Computed values

Within DFT-r2SCAN, Ni4Zr3Ge2Si2 (Immm) (+3% equibiaxial strain in (010)) is found to have a lattice parameter along the a axis of 3.989 angstrom, a lattice parameter b of 6.300 angstrom, a unit cell dimension c of 13.22 angstrom, a density of 7.099 g cm⁻³, a mean nearest-neighbour (NN) spacing of 2.490 angstrom and a minimum first-shell distance around Si of 2.354 angstrom.